Task: estimate the r²SCAN result for ordered Sr0.75Ca0.25Ir2 (R3m).
Answer: nearest-neighbour Ir–Ir distance 2.68 Å, minimum calcium–iridium bond distance d_min 3.14 Å and minimum strontium–iridium bond distance d_min 3.14 Å

Task: estimate the r²SCAN result for AgHf4N2 (Cmcm).
Answer: minimum hafnium–nitrogen bond distance d_min 2.23 Å and minimum hafnium–silver bond distance d_min 2.74 Å

Q: What does r2SCAN+rVV10 give for Ba4BiTe3 (Pm-3m)?
A: The minimum barium–bismuth bond distance d_min is 3.52 Å and the minimum barium–tellurium bond distance d_min is 3.52 Å.

Task: estimate the r²SCAN result for Ga3Zn4Y (P4/mmm).
Answer: nearest-neighbour Ga–Ga distance 2.38 Å, minimum zinc–gallium bond distance d_min 2.51 Å and minimum yttrium–gallium bond distance d_min 3.20 Å

Q: What does r²SCAN give for Ir4Mg3Ge4 (Immm)?
A: The minimum iridium–germanium bond distance d_min is 2.44 Å and the minimum magnesium–iridium bond distance d_min is 2.68 Å.

Task: estimate the r²SCAN result for Al7Cu5Mg (Imm2).
Answer: minimum copper–aluminum bond distance d_min 2.48 Å, nearest-neighbour Cu–Cu distance 2.50 Å, nearest-neighbour Al–Al distance 2.63 Å and minimum magnesium–aluminum bond distance d_min 2.91 Å

Q: What does r2SCAN+rVV10 give for HoTl2KCl6 (R-3)?
A: The minimum holmium–chlorine bond distance d_min is 2.61 Å, the minimum potassium–chlorine bond distance d_min is 3.03 Å and the minimum thallium–chlorine bond distance d_min is 3.19 Å.

Task: estimate the r²SCAN result for GaPt4Sr2As3 (P-4m2).
Answer: minimum platinum–arsenic bond distance d_min 2.52 Å, minimum platinum–gallium bond distance d_min 2.54 Å and minimum strontium–platinum bond distance d_min 3.35 Å

Q: What does r2SCAN+rVV10 give for ordered SnTe0.75S0.25 (R-3m)?
A: The minimum tin–sulfur bond distance d_min is 2.94 Å and the minimum tin–tellurium bond distance d_min is 3.15 Å.

Q: What does r²SCAN give for Au2RuY8 (C2/m)?
A: The minimum yttrium–gold bond distance d_min is 2.85 Å and the minimum yttrium–ruthenium bond distance d_min is 2.90 Å.

Q: What does r²SCAN give for GaNiCoSc (F-43m)?
A: The minimum cobalt–gallium bond distance d_min is 2.60 Å and the minimum scandium–nickel bond distance d_min is 2.60 Å.

Q: What does r²SCAN give for Ru3NiAs4 (Pm)?
A: The minimum nickel–arsenic bond distance d_min is 2.39 Å and the minimum ruthenium–arsenic bond distance d_min is 2.40 Å.

Task: estimate the r²SCAN result for TaP2 (tantalum diphosphide) (C2/m).
Answer: nearest-neighbour P–P distance 2.19 Å and minimum tantalum–phosphorus bond distance d_min 2.57 Å

Q: What does r²SCAN give for TlGeRuO6 (P312)?
A: The minimum germanium–oxygen bond distance d_min is 1.89 Å, the minimum ruthenium–oxygen bond distance d_min is 1.94 Å and the minimum thallium–oxygen bond distance d_min is 2.28 Å.

Task: estimate the r²SCAN result for Pd5SrSi2 (Immm).
Answer: minimum palladium–silicon bond distance d_min 2.37 Å and minimum strontium–palladium bond distance d_min 3.29 Å

Q: What does r²SCAN give for NiGe (nickel germanide) (C2/m)?
A: The minimum nickel–germanium bond distance d_min is 2.37 Å.

Task: estimate the r²SCAN result for SnNi2Nb2 (Cmmm).
Answer: nearest-neighbour Ni–Ni distance 2.44 Å, minimum nickel–tin bond distance d_min 2.56 Å and minimum niobium–nickel bond distance d_min 2.60 Å

Q: What does r²SCAN give for IrRu2Cr (P4/mmm)?
A: The minimum chromium–iridium bond distance d_min is 2.67 Å and the nearest-neighbour Ru–Ru distance is 2.67 Å.

Task: estimate the r²SCAN result for Au8AgMn2 (C2/m).
Answer: minimum manganese–gold bond distance d_min 2.79 Å and minimum silver–gold bond distance d_min 2.88 Å

Task: estimate the r²SCAN result for CoGdH3 (Cmcm).
Answer: minimum cobalt–hydrogen bond distance d_min 1.60 Å and minimum gadolinium–hydrogen bond distance d_min 2.28 Å

Task: estimate the r²SCAN result for FeCrB2 (Amm2).
Answer: nearest-neighbour B–B distance 1.80 Å, minimum chromium–boron bond distance d_min 2.15 Å and minimum iron–boron bond distance d_min 2.15 Å

Task: estimate the r²SCAN result for Rb2SbO6H5 (P-1).
Answer: minimum oxygen–hydrogen bond distance d_min 0.97 Å, minimum antimony–oxygen bond distance d_min 1.90 Å and minimum rubidium–oxygen bond distance d_min 2.77 Å

Task: estimate the r²SCAN result for Mn2CeNa3Se6 (C2/m).
Answer: minimum manganese–selenium bond distance d_min 2.69 Å, minimum cerium–selenium bond distance d_min 2.85 Å and minimum sodium–selenium bond distance d_min 2.90 Å

Task: estimate the r²SCAN result for Pt3Rh4Ni (I4/mmm).
Answer: minimum nickel–rhodium bond distance d_min 2.67 Å, minimum rhodium–platinum bond distance d_min 2.67 Å and nearest-neighbour Pt–Pt distance 2.70 Å

Q: What does r²SCAN give for BiSc4Se2 (Cmcm)?
A: The minimum scandium–selenium bond distance d_min is 2.60 Å and the minimum scandium–bismuth bond distance d_min is 2.96 Å.

Q: What does r²SCAN give for Ga3Cu11 (Amm2)?
A: The nearest-neighbour Cu–Cu distance is 2.55 Å and the minimum copper–gallium bond distance d_min is 2.55 Å.

Task: estimate the r²SCAN result for Ag5Mg6Ge (P2/m).
Answer: minimum magnesium–silver bond distance d_min 2.82 Å and minimum magnesium–germanium bond distance d_min 2.86 Å

Q: What does r²SCAN give for SrCa2WO6 (R-3)?
A: The minimum tungsten–oxygen bond distance d_min is 1.93 Å, the minimum calcium–oxygen bond distance d_min is 2.31 Å and the minimum strontium–oxygen bond distance d_min is 2.47 Å.

Task: estimate the r2SCAN+rVV10 result for NpRb2S4 (I4/mmm).
Answer: minimum neptunium–sulfur bond distance d_min 2.44 Å and minimum rubidium–sulfur bond distance d_min 3.34 Å

Task: estimate the r2SCAN+rVV10 result for C16H10F8I2O3S (P-1).
Answer: minimum hydrogen–oxygen bond distance d_min 1.00 Å, minimum carbon–hydrogen bond distance d_min 1.09 Å, minimum carbon–fluorine bond distance d_min 1.33 Å, minimum carbon–oxygen bond distance d_min 1.34 Å, nearest-neighbour C–C distance 1.38 Å and minimum oxygen–sulfur bond distance d_min 1.54 Å

Q: What does r²SCAN give for GaPtNiTi (I-4m2)?
A: The minimum nickel–gallium bond distance d_min is 2.66 Å, the minimum titanium–nickel bond distance d_min is 2.66 Å and the minimum titanium–platinum bond distance d_min is 2.66 Å.

Q: What does r2SCAN+rVV10 give for AuRb4HCl2 (P2/m)?
A: The minimum rubidium–hydrogen bond distance d_min is 3.20 Å, the minimum rubidium–chlorine bond distance d_min is 3.21 Å and the minimum rubidium–gold bond distance d_min is 3.33 Å.